DFT results

Within HSE06+BSE, C6H7FO3 [P1] (at 1 GPa) is found to have a binding energy of the lowest direct exciton of 2.329 eV and a refractive index at 589 nm with excitons of 1.675.